Calculated properties

hydrogenated amorphous silicon carbide (SiC:H) with 42% H (modelled as Si40C44H60), one NH3 molecule, at one cell's lowest site, centred 2.8 Å from the nearest atom of the undisturbed glass, closest contact H to H 2.36 Å; r²SCAN+rVV10 (remark: not checked against measurements; the glass is a bond-switching model); E_sol (vs. free gas, < 0 if bound): -0.50 eV; zero-point energy (ZPE) contribution to the energy of solution: 0.03 eV
Mo(110) slab with a p(2×1) array of O adatoms in threefold-coordinated hollows (½ monolayer), O atom (bonded to C, and to 2 Mo of the surface; O-C 1.19 Å, O-surface Mo 2.40 to 2.56 Å) of intact adsorbed Mo(CO)6, adsorbate coverage of 0.89 per nm²; r²SCAN ΔSCF on r²SCAN+rVV10 geometries (remark: its lab check passed, but had no case like this; at best metastable, as a reacted form is lower); Fermi-referenced O 1s XPS binding energy calibrated to a single measured peak: 532.67 eV
GB self-diffusion in fcc-Rh along the Σ9(221)[1-10] STGB; r²SCAN (remark: this method missed its lab check); diffusion activation energy along [1-10], including any defect formation: 2.19 eV; diffusion activation energy along [11-4], including any defect formation: 2.19 eV; minimum activation energy over directions, referenced to bulk diffusion: -1.51 eV
(103) TB in monoclinic HfO2; r²SCAN (remark: not checked against measurements; a lower structure may exist; may depend on the cell's size); γGB: 1.585 J m-2; grain boundary excess volume per unit area: 0.70 Å
electron-impact ion-pair formation of Hf⁺ and S⁻ from gas-phase HfS; PBE0-D3(BJ)//ωB97X-D3(BJ) (remark: not checked against measurements; includes a large, rough spin-orbit shift; an atom's spin-orbit lowering may be too small); thermodynamic threshold energy at 0 K: 10.44 eV
tetragonal germanium(IV) oxide, Ge vacancy defect (VGe), charge -1, spin 1/2, about Cs symmetry, nucleus: Ge with 6 O at 1.77 to 1.96 Å, 3.48 Å from the atom with the most spin, mean of 2 alike; r²SCAN on HSE06 geometries (remark: the state is in doubt); ⁷³Ge NQCC (eQV_zz/h): 44.3 MHz; Voronoi atomic spin population ρ: 0.001 electrons
SiO2(101) surface (α-cristobalite) bearing 4.9 OH/nm² as single silanols, reaction O-H* + AlMe2Cl → O-AlMeCl* + CH4 (first ligand exchange), 1.63 nm² surface cell; transition-state theory on RPBE//r²SCAN+rVV10 (remark: r2SCAN+rVV10 missed its lab check on barriers); base-10 logarithm of the per-site rate (s⁻¹, per free site) of barrier crossing from the gas at 1 Torr and 400 °C: 0.0; lg(k/s⁻¹), adsorbed state → TS, at 100 °C: 7.3; lg(k/s⁻¹), adsorbed state → TS, at 200 °C: 8.6; lg(k/s⁻¹), adsorbed state → TS, at 300 °C: 9.4; lg(k/s⁻¹), adsorbed state → TS, at 400 °C: 10.0
LaIr2B2C (No. 139), r²SCAN geometry; r²SCAN + Boltzmann transport with a constant mean free path (remark: not checked against measurements); orbital contribution to the transverse MR ratio (3-axis avg., B·λ = 100 T·nm): 0.95 %; orbital contribution to the transverse MR ratio (3-axis avg., B·λ = 1000 T·nm): 23 %; relative resistivity change from orbital motion in a longitudinal magnetic field, averaged over three axes at Bℓ = 100 T nm: 0.43 %; relative resistivity change from orbital motion in a longitudinal magnetic field, averaged over three axes at Bℓ = 1000 T nm: 9.9 %
perovskite SrTiO3 with 1 Zn_Ti and 2 Ta_Ti substitutions in 8 formula units, lowest-energy configuration found, zero stress, space group P1, pseudocubic axes a ≤ b ≤ c, single-domain response at 0 K and constant strain; LDA (remark: the same calculation in r2SCAN+rVV10 missed its lab check; the cell is polar, so this may be a frozen ferroelectric's response; its symmetry isn't settled; omits the quantum motion that keeps real SrTiO3 non-polar); large-signal εr (E ∥ a, ±1 MV/cm): 113; polarization change ΔP along a under 1 MV/cm applied in the dielectrically stiffer sense: 9.58 μC/cm²; energy storage density at 1 MV/cm along the a axis, in the stiffer sense: 4.31 J/cm³; field-induced polarization along a at 1 MV/cm (softer sense): 10.27 μC/cm²; Wst (1 MV/cm, E ∥ a, softer sense): 4.59 J/cm³
NiSi (Pnma), free-standing 3.06 nm thick (001) film, 44 atomic layers, both faces Si-terminated and cut 0.59 Å above the next Ni layer; RPBE on rescaled r²SCAN geometries (remark: not checked against measurements); energy per atom relative to the bulk crystal at 0 K: 0.083 eV/atom; (E − E_bulk)/A at 0 K (A the nominal surface area): 1.67 J m-2
loss of one H atom from adsorbed CH3CH2CHC to the surface, forming CH3CHCHC* and H*, on Si-terminated TiSi2 (C54) (111); optB88-vdW//rev-vdW-DF2 (remark: not checked against measurements); surface reaction energy ΔE, each adsorbate in its own cell: 0.31 eV
amorphous GaZnO_x (Ga/Zn = 1/2), Ga atom (bonded to 4 O; 3.69 Å from the defect) at an O vacancy holding one H (charge -1; as H on metal; the missing O was bonded to 2 Ga and 1 Zn; nearest metals Ga at 1.6 Å, Ga at 1.7 Å, Zn at 2.1 Å, Zn at 2.6 Å and Zn at 3.5 Å); LAK on r²SCAN geometries (remark: such values missed their lab check; a learned potential made the glass; metals trap two of the electrons, and in HSE06 such forms are almost never as stable as charge +1); ⁷¹Ga NMR quadrupolar coupling parameter C_Q: 20.0 MHz
Si–O bond cleavage in Si(OH)3-OGe(OH)3 (a cluster model of SiGe oxide) by HF in aqueous solution, microsolvated by 3 extra waters, 1 mol/L etchant, associative route; LC-ωPBE-D3(BJ)/SMD//B3LYP-D4 (remark: this method missed its lab check); relative free energy of the product complex (PC) at 25 °C, with the sum of the isolated reactants set to zero: 3.9 kJ mol⁻¹
Si(001)-2x1:H containing one surface Ga atom, placed at the closest like site that is not a bonded neighbour of the reaction site, reaction H* + H* → H2(g) (recombinative desorption) at the two atoms of one dimer (Si-H and Si-H), hydrogen-free gallium atom, 2.36 nm² lateral cell; r²SCAN+rVV10 (remark: this method missed its lab check on barriers); activation energy: 2.67 eV; reverse barrier from the adsorbed products: 0.54 eV
clean TiN(100), reaction [CH3O]* + Hf(NMe2)4 → NMe2* + [CH3O]Hf(NMe2)3 (Hf(NMe2)4 = tetrakis(dimethylamido)hafnium) at a full inhibitor layer of trimethoxy(propyl)silane (bound by Si(nPr)(OMe)3 → SiC5H13O2* + CH3O*; 1.7 per nm²), at a gas pressure of 10 Pa, in a 1.78 nm² simulation cell; transition-state theory on r²SCAN+rVV10 (remark: not checked against measurements; an unconfirmed saddle; its electronic state is in doubt; other bonds change too; the separated products may be too high; with estimated vibrations); log10 of the net turnover frequency in s⁻¹ at 150 °C, neglecting competing reactions: -10.9; log10 of the net turnover frequency in s⁻¹ at 250 °C, neglecting competing reactions: -10.3; log10 of the net turnover frequency in s⁻¹ at 350 °C, neglecting competing reactions: -9.8
gas-phase reaction MoOF4 → MoOF3 + F; a collision-limit estimate on r²SCAN-D4//PBE0-D3(BJ) (remark: not checked against measurements); upper-limit estimate of log10(k∞ / s⁻¹) at T = 200 °C: -32.3; upper-limit estimate of log10(k∞ / s⁻¹) at T = 300 °C: -23.4; upper-limit estimate of log10(k∞ / s⁻¹) at T = 400 °C: -17.2
ordinary In–O bond in the vicinity of the interface of amorphous Al2O3 on amorphous In3GaZn2O8, 3.3 Å into the amorphous In3GaZn2O8 from interface 2, total charge 0, reaction: In-O + H2O → In-OH + H-O; RPBE (remark: one path at one site in one model; an end point may not be fully relaxed; not checked against measurements); Ea (forward): 0.37 eV; ETS − EFS: 0.50 eV; total-energy change from initial to final state: -0.13 eV
Ta(CH2)(CH3)2Cl2(a) → Ta(CH3)2Cl2(a) + CH2(a) at the Si-terminated TaSi2(10-12) surface; r²SCAN+rVV10//rev-vdW-DF2 (remark: the same calculation in rev-vdW-DF2 missed its lab check; the barrier may be far too high, as the path may not begin at the reactant's lowest pose); energy barrier for the surface reaction from the adsorbed initial state: 1.13 eV
scandium trialuminide (No. 221), titanium on an aluminum site at a coherent twin boundary (CTB) on (111); r²SCAN (remark: not checked against measurements); segregation energy at the site closest to the fault plane (negative = bound): -0.042 eV; minimum segregation energy among sites near the fault, negative if attractive: -0.073 eV; change in fault energy per 1% of sites, estimated for a dilute random solid solution: -4.7 mJ/m²
4H-carborundum, O in an interstitial position (O_i), ground-state configuration in each charge state; HSE (remark: a charge isn't stable at this strain; not checked against measurements); thermodynamic transition level ε(+1/0) relative to the valence band maximum under -2% biaxial strain in the (001) plane: -0.093 eV
fluorine-passivated α-Al2O3(0001) with 15.3 fluorine atoms per nm², ligand transfer F* + SiCl2(CH3)2 → Cl* + SiFCl(CH3)2, which hands Cl to a top Al atom (originally bonded to 3 O and 3 F), 1.37 nm² surface cell; r²SCAN+rVV10 (remark: this method missed its lab check on barriers; a surface atom is also pulled from its site); ΔE‡ relative to the adsorbed state: 2.92 eV; ETS relative to the separated reactants: 2.60 eV; reverse barrier from the adsorbed products: 1.11 eV
CH3CH2CH2CH2 adsorbed on Sc/Si-terminated ScSi(010) (axes c < a < b); rev-vdW-DF2 (remark: this method missed its lab check); formation energy relative to CH4(g) and H2(g): 1.76 eV
one Mo atom on a free-standing InSe monolayer missing one Se atom from its upper face, as adsorbed, incident from above; r²SCAN+rVV10; Bader charge of Mo: 0.45 e; Mo magnetic moment (Hirshfeld): 3.48 Bohr magnetons; spin moment of the whole cell (N↑ − N↓): 4 Bohr magnetons; shortest Mo–Se distance d_min: 2.73 Å; shortest Mo–In distance d_min: 2.74 Å
gas-phase reaction Hf(OMe)4(C2H4) → Hf(OMe)4 + C2H4; PBE0-D3(BJ) (remark: not checked against measurements; a ligand is only loosely held); DH_298 (bond dissociation enthalpy): 10.9 kJ mol⁻¹; reaction entropy at 298 K and 1 bar: 104 J/(mol K)